First-principles data

With rev-vdW-DF2, we obtain for V substituting for Mo (site 2 of 4) in Mo4S3Se5 [P3m1] (1 in 12) (remark: doubtful) a total magnetic moment per cell of 0.215 Bohr magnetons and a highest spin moment of any atom of 0.101 Bohr magnetons.

With r²SCAN+D3(BJ), we obtain for a neutral missing N atom (v_N) (next to 2 Ge and 1 Si) in Ge₃N₈Si₃ [P6̄] (28-atom supercell) (remark: doubtful) a total magnetic moment per cell of 0.333 Bohr magnetons and a highest spin moment of any atom of 0.081 Bohr magnetons.

With DFT-PBE, we obtain for In on the Ni site (In_Ni) in F₆NiZr [Fm3̄m] (substituted fraction x = 1/4) a total magnetic moment per cell of 5.057 Bohr magnetons and a highest spin moment of any atom of 1.481 Bohr magnetons.

Calculations on a neutral Mo-on-S antisite in WMoSTe3 [P3m1] (24-atom cell) with rev-vdW-DF2 yield a total magnetic moment per cell of 0.055 Bohr magnetons and a highest spin moment of any atom of 0.027 Bohr magnetons.

With DFT (LDA), we obtain for Y substituting for Zr in ZrO2 [Ccce] (under +1.5% of biaxial strain in the (110) plane, 12.5% Y) (remark: doubtful) a total magnetic moment per cell of 0.000 Bohr magnetons and a highest spin moment of any atom of 0.000 Bohr magnetons.

Calculations on a neutral C vacancy in zinc-blende GeC [F-43m] (32-atom cell) with DFT-r2SCAN (remark: doubtful) yield a total magnetic moment per cell of 2.001 Bohr magnetons.

Calculations on S on the N site (S_N) (5-fold site) in Mg₃N₃V [Cmcm] (substituted fraction x = 1/12) with DFT-PBEsol yield a total magnetic moment per cell of 0.968 Bohr magnetons and a highest spin moment of any atom of 0.637 Bohr magnetons.

Calculations on Ag substituting for Ni in half-Heusler ScNiSb [F-43m] (12.5% Ag) with PBE0 (remark: doubtful) yield a total magnetic moment per cell of 0.250 Bohr magnetons and a highest spin moment of any atom of 0.017 Bohr magnetons.

With DFT (LDA), we obtain for Ge on the P site (Ge_P) (site 1 of 2) in Al₅As₂P₂Sb [Imm2] (substituted fraction x = 1/6) (remark: doubtful) a total magnetic moment per cell of 0.436 Bohr magnetons and a highest spin moment of any atom of 0.098 Bohr magnetons.

Calculations on a neutral Al vacancy (next to 2 As and 2 P) in Al3PAs2 [Imm2] (30-atom cell) with DFT-r2SCAN (remark: doubtful: the moment doesn't fit the electron count, so bands are partly filled on this k-mesh) yield a total magnetic moment per cell of 1.368 Bohr magnetons and a highest spin moment of any atom of 0.308 Bohr magnetons.

With DFT (LDA), we obtain for a neutral Ni-on-P antisite defect (Ni_P) in NiO₃P [C2/m] (30-atom supercell) (remark: not the ground state; doubtful: the moment doesn't fit the electron count, so bands are partly filled on this k-mesh) a total magnetic moment per cell of 10.13 Bohr magnetons and a highest spin moment of any atom of 1.306 Bohr magnetons.

Calculations on Al on the Ge site (Al_Ge) in a sheet of GeSSe₃Sn (dopant: Al, 25%) with DFT (LDA) (remark: doubtful) yield a total magnetic moment per cell of 0.000 Bohr magnetons and a highest spin moment of any atom of 0.000 Bohr magnetons.

With DFT (LDA), we obtain for In on the Hf site (In_Hf) in CdHfO₃ [R3c] (substituted fraction x = 1/6) (remark: doubtful) a total magnetic moment per cell of 0.002 Bohr magnetons and a highest spin moment of any atom of 0.000 Bohr magnetons.

With PW91, we obtain for As on the S site (As_S) (7-fold site) in K₆S₄Zn [P6₃mc] (dopant: As, 12.5%) a total magnetic moment per cell of 1 Bohr magnetons and a highest spin moment of any atom of 0.653 Bohr magnetons.

Calculations on Li on the Cd site (Li_Cd) (next to 1 S and 3 Se) in Cd₂S₃SeZn₂ [P3m1] (substituted fraction x = 1/8) with DFT-PBEsol (remark: doubtful: the moment doesn't fit the electron count, so bands are partly filled on this k-mesh) yield a total magnetic moment per cell of 0.555 Bohr magnetons and a highest spin moment of any atom of 0.056 Bohr magnetons.

Calculations on a neutral As vacancy in RbMg2AsSe [I-4m2] (under -1% of biaxial strain in the (001) plane (on the ordered crystal's own axes), 25-atom cell) with DFT-PBEsol (remark: doubtful) yield a total magnetic moment per cell of 0.403 Bohr magnetons and a highest spin moment of any atom of 0.018 Bohr magnetons.

Calculations on Hg on the Ga site (Hg_Ga) (site 1 of 4) in AlGa₄In₃Se₈ [P3m1] (dopant: Hg, 25%) with PBE+D3(BJ) (remark: doubtful) yield a total magnetic moment per cell of 0.156 Bohr magnetons and a highest spin moment of any atom of 0.096 Bohr magnetons.

Calculations on Sb substituting for Ge (site 2 of 3) in GeO2 [C2] (1 in 8) with DFT-PBE yield a total magnetic moment per cell of 1 Bohr magnetons and a highest spin moment of any atom of 0.211 Bohr magnetons.

Calculations on N substituting for O (next to 1 Sb) in Cs2BiSbO4 [C2] (12.5% N) with DFT (LDA) (remark: doubtful: it relaxed to a cell whose proportions differ from the given one's by over 8%) yield a total magnetic moment per cell of 1 Bohr magnetons and a highest spin moment of any atom of 0.426 Bohr magnetons.

With PBE+D3, we obtain for Zn substituting for Ga (site 3 of 5) in Ga5AlAs6 [P3m1] (1 in 20) (remark: doubtful) a total magnetic moment per cell of 0.308 Bohr magnetons and a highest spin moment of any atom of 0.047 Bohr magnetons.

With DFT-PBEsol, we obtain for N substituting for O (site 3 of 3) in Ta2O5 [Cmmm] (under +0.8% of biaxial strain in the (001) plane, 20% N) (remark: doubtful) a total magnetic moment per cell of 0.143 Bohr magnetons and a highest spin moment of any atom of 0.079 Bohr magnetons.

Calculations on Br on the S site (Br_S) (next to 3 Mo) in MoS₂Se₂W [P3m1] (substituted fraction x = 1/8) with DFT-PBE (remark: doubtful) yield a total magnetic moment per cell of 0.070 Bohr magnetons and a highest spin moment of any atom of 0.019 Bohr magnetons.

With DFT-PBE, we obtain for V substituting for Zr (site 3 of 3) in ZrSiC2 [P3m1] (16.7% V) (remark: doubtful: the moment doesn't fit the electron count, so bands are partly filled on this k-mesh) a total magnetic moment per cell of 0.755 Bohr magnetons and a highest spin moment of any atom of 0.596 Bohr magnetons.

With DFT-PBE, we obtain for Co on the Li site (Co_Li) in AgCl₂Li [R3̄m] (substituted fraction x = 1/7) a total magnetic moment per cell of 2.032 Bohr magnetons and a highest spin moment of any atom of 1.937 Bohr magnetons.